Computed values

Calculations on the Sb_Se defect in rhombohedral Bi2Se3 (space group R-3m, rhombohedral) (6c Wyckoff site, 3 Bi neighbors at an average of 2.85 Å, chemical potentials referenced to the elemental phases (Δμ_i = 0)) with HSE (remark: not checked against measurements) yield an energy of defect formation with the Fermi level at the gap centre of 1.34 eV, a q minimizing the formation energy E_f(q) at E_F = E_g/2 above the VBM of -1 e and a defect formation energy at the valence band maximum (q = -1) of 1.76 eV.
With HSE, we obtain for the Sc_Zr defect in HfZrO4 (space group P-1, triclinic) (ordered alloy, elemental reference states for all atomic chemical potentials) (remark: a hybrid suits this metal reservoir poorly; not checked against measurements) an energy of defect formation with the Fermi level at the gap centre of 0.82 eV, a q minimizing the formation energy E_f(q) at E_F = E_g/2 above the VBM of -1 e, a defect formation energy at the valence band maximum (q = +2) of 1.20 eV, a defect formation energy at the valence band maximum (q = +1) of 1.59 eV and a defect formation energy at the valence band maximum (q = -1) of 3.55 eV.